{"compound": "BaSr2As2", "space_group": "P-3m1, trigonal", "method": "GGA-PBEsol", "calculated density [g/cm³]": 4.379, "average nearest-neighbor distance [Å]": 3.147, "a-axis lattice constant [Å]": 5.093, "lattice parameter c [Å]": 7.805, "mean bond length at the Sr site for 11-fold coordination [Å]": 3.666, "mean bond length at the Ba site for 11-fold coordination [Å]": 3.720}
{"compound": "InAu2Al", "space_group": "P4/mmm", "method": "r2SCAN meta-GGA", "calculated density [g/cm³]": 11.98, "average nearest-neighbor distance [Å]": 2.803, "a-axis lattice constant [Å]": 3.080, "lattice parameter c [Å]": 7.827, "In-site bond length averaged over the 14 nearest neighbours [Å]": 3.249}
{"compound": "B3AlN3As", "space_group": "Cm", "method": "r2SCAN meta-GGA", "calculated density [g/cm³]": 4.154, "average nearest-neighbor distance [Å]": 1.648, "a-axis lattice constant [Å]": 9.781, "b lattice parameter [Å]": 2.912, "lattice parameter c [Å]": 5.035, "conventional unit cell angle β [°]": 100.5}
{"compound": "HfTi3Ga4Sb4", "space_group": "I4mm, tetragonal", "method": "r2SCAN meta-GGA", "calculated density [g/cm³]": 7.610, "average nearest-neighbor distance [Å]": 2.761, "a-axis lattice constant [Å]": 5.356, "lattice parameter c [Å]": 16.55, "mean bond length at the Ti site for 9-fold coordination [Å]": 2.860, "mean bond length at the Hf site for 9-fold coordination [Å]": 2.910}
{"compound": "Zr3MoCu2", "space_group": "P4/mmm", "method": "r2SCAN meta-GGA", "calculated density [g/cm³]": 7.714, "average nearest-neighbor distance [Å]": 2.847, "a-axis lattice constant [Å]": 3.308, "lattice parameter c [Å]": 9.771, "Cu-site bond length averaged over the 14 nearest neighbours [Å]": 3.043}
{"compound": "AuInTeSe", "space_group": "P1, triclinic", "method": "r2SCAN meta-GGA", "calculated density [g/cm³]": 7.190, "average nearest-neighbor distance [Å]": 2.571, "a-axis lattice constant [Å]": 4.505, "b lattice parameter [Å]": 7.264, "lattice parameter c [Å]": 7.394, "mean bond length at the Te site for 3-fold coordination [Å]": 2.762}
{"compound": "CaAg2SiTe4", "space_group": "I-42m", "method": "r2SCAN meta-GGA", "calculated density [g/cm³]": 4.987, "average nearest-neighbor distance [Å]": 2.666, "a-axis lattice constant [Å]": 6.769, "lattice parameter c [Å]": 11.54, "Ca-site bond length averaged over the 4 nearest neighbours [Å]": 3.117}
{"compound": "SnPtS2Se2", "space_group": "P-6m2, hexagonal", "method": "r2SCAN+rVV10", "calculated density [g/cm³]": 6.776, "average nearest-neighbor distance [Å]": 2.593, "a-axis lattice constant [Å]": 3.634, "lattice parameter c [Å]": 11.48, "Pt-site bond length averaged over the 6 nearest neighbours [Å]": 2.539}